At the PW91 level, a neutral As vacancy (next to 4 Ga) in Ga3Al2P2As3 (Cm) (30-atom cell, from the pure elements) (remark: doubtful: it includes the strain energy of another functional's geometry) shows a formation energy of 2.7 eV.